Calculated properties

| Compound | System | Method | Remark | Thermochemical threshold at 0 K [eV] |
|---|---|---|---|---|
| O⁺ fragment ion production via e⁻ + SeOCl → SeCl + O⁺ + 2e⁻ in the gas phase | - | B2GP-PLYP-D3(BJ)//ωB97X-D3(BJ) | not checked against measurements | 17.53 |
| the gas-phase dissociative ionization e⁻ + MoF2Cl → MoFCl + F⁺ + 2 e⁻ | - | ωB97M-V//ωB97X-D3(BJ) | not checked against measurements | 22.76 |
| gas-phase dissociative electron attachment e⁻ + SH(NMe2) → SH + NMe2⁻ | - | CCSD(T)//ωB97X-D3(BJ) | not checked against measurements | 2.01 |
| dissociative attachment process e + GaH2F → H⁻ + GaHF in the gas phase | - | r2SCAN-D4//ωB97X-D3(BJ) | not checked against measurements | 2.53 |
| process WS(g) + e⁻ → W⁺(g) + S(g) + 2e⁻ | - | PBE0-D3(BJ)//ωB97X-D3(BJ) | not checked against measurements; a ground state's spin is unsure | 12.54 |
| gas-phase dissociative electron attachment e⁻ + Rh(acac)(chd) → Rh(acac)⁻ + chd | acac: acetylacetonato, chd: 1,3-cyclohexadiene | r2SCAN-D4//ωB97X-D3(BJ) | not checked against measurements; a ground state's spin is unsure | 2.73 |
| the gas-phase dissociative electron attachment e⁻ + InO(OH) → In(OH)⁻ + O | - | B2GP-PLYP-D3(BJ)//ωB97X-D3(BJ) | not checked against measurements | 2.31 |
| the gas-phase ion-pair formation e⁻ + SeI4 → SeI3⁺ + I⁻ + e⁻ | - | PBE0-D3(BJ)//ωB97X-D3(BJ) | not checked against measurements | 5.35 |
| the gas-phase ion-pair formation e⁻ + TeCl(OMe) → TeCl⁻ + OCH3⁺ (rearranged) + e⁻ | - | ωB97M-V//ωB97X-D3(BJ) | not checked against measurements | 7.01 |
| dissociative ionization of gas-phase MoO(OH) by electron impact to give Mo(OH)⁺ + O + 2e⁻ | - | ωB97M-V//ωB97X-D3(BJ) | not checked against measurements; unsure, as CCSD(T) disagrees | 13.90 |
| the gas-phase dissociative ionization e⁻ + Ge(O)H → GeH⁺ + O + 2 e⁻ | - | B2GP-PLYP-D3(BJ)//ωB97X-D3(BJ) | not checked against measurements | 12.19 |
| gas-phase reaction e + Al(PH3) → PH3⁺ + Al + 2e | - | B2GP-PLYP-D3(BJ)//ωB97X-D3(BJ) | not checked against measurements | 9.99 |
| gas-phase dissociative electron attachment e⁻ + Sn(NEtMe)2 → Sn(NEtMe) + NEtMe⁻ | - | B2GP-PLYP-D3(BJ)//ωB97X-D3(BJ) | not checked against measurements | 2.03 |
| ion-pair process e⁻ + Al(SiH3)Cl2 → [AlCl2]⁻ + [SiH3]⁺ + e⁻ (gas phase) | - | B2GP-PLYP-D3(BJ)//ωB97X-D3(BJ) | not checked against measurements | 8.74 |
| gas-phase negative ion formation via e⁻ + SbHCl2 → SbHCl⁻ + Cl | - | B2GP-PLYP-D3(BJ)//ωB97X-D3(BJ) | not checked against measurements | 1.67 |
| the gas-phase ion-pair formation e⁻ + Fe(O2CH)2 → Fe(O2CH)⁺ + O2CH⁻ + e⁻ | - | PBE0-D3(BJ)//ωB97X-D3(BJ) | not checked against measurements | 8.85 |
| the gas-phase dissociative ionization e⁻ + FeF2(CO)3 → FeF2(CO)2⁺ + CO + 2 e⁻ | - | PBE0-D3(BJ)//ωB97X-D3(BJ) | not checked against measurements; a ground state's spin is unsure | 9.35 |
| the gas-phase dissociative electron attachment e⁻ + SiBr(OMe) → Si(OMe) + Br⁻ | - | r2SCAN-D4//ωB97X-D3(BJ) | not checked against measurements | 0.65 |
| gas-phase dissociative electron attachment e⁻ + Si(OMe)3(OEt) → Si(OMe)3⁻ + OEt | - | B2GP-PLYP-D3(BJ)//ωB97X-D3(BJ) | not checked against measurements; a structure keeps a stray imaginary mode | 4.01 |
| gas-phase DEA pathway of Rh(C2H4)(CO) with Rh(CO)⁻ as the ionic fragment and C2H4 as the neutral fragment | - | PBE0-D3(BJ)//ωB97X-D3(BJ) | not checked against measurements | 0.30 |
| gas-phase dissociative electron attachment e⁻ + HfCp2(NH2) → HfCp2 + NH2⁻ | - | PBE0-D3(BJ)//ωB97X-D3(BJ) | not checked against measurements; a ground state's spin is unsure | 3.89 |
| the gas-phase dissociative electron attachment e⁻ + ZrCl3(OiPr) → ZrCl2(OiPr) + Cl⁻ | - | PBE0-D3(BJ)//ωB97X-D3(BJ) | not checked against measurements | 1.46 |
| gas-phase dissociative ionization e⁻ + Rh(allyl)3 → Rh(allyl)2 + allyl⁺ + 2 e⁻ | - | B2GP-PLYP-D3(BJ)//ωB97X-D3(BJ) | not checked against measurements | 10.44 |
| electron-induced dipolar dissociation of gaseous GeHF3 into H⁻ and GeF3⁺ | - | PBE0-D3(BJ)//ωB97X-D3(BJ) | not checked against measurements | 13.04 |